| compound | space group | system | theory | V/N [Å3/atom] |
|---|---|---|---|---|
| Mg6SnSiNF | F-43m | -0.8% uniaxial strain along [111] | r2SCAN | 16 |